Calculated properties

formula & space group & method & unit-cell parameter a [angstrom] & lattice parameter b [angstrom] & c-axis lattice parameter [angstrom] & crystal density [g/cm3] & avg. NN distance rNN [angstrom] & β (conventional cell) [°] \\
\hline
NiAgCu2 intermetallic & P2 & PBEsol & 4.452 & 5.281 & 4.471 & 9.786 & 2.579 & 108.5 \\